DFT results

When La2Ag2O5 (C2/m) is calculated with SevenNet-0 (machine-learned potential), the V/N is 15.6 Å³/atom.
When the tetragonal MgSnBi2 (110) surface (I-42d) (t_film = 14.2 Å) is calculated with HSE06, the electron affinity is 4.07 eV.
We ran HSE06 on tetragonal Au2InAl3 (P-4m2) and found that its density of states within about 0.4 eV of the Fermi energy is 0.253 states/eV per atom.
We ran r2SCAN on a neutral Ni-on-Rh antisite (site 1 of 2) in RuRh2NiAl4 (Amm2) (32-atom cell) and found that its density of states within about 0.4 eV of the Fermi energy is 0.337 states/eV per atom.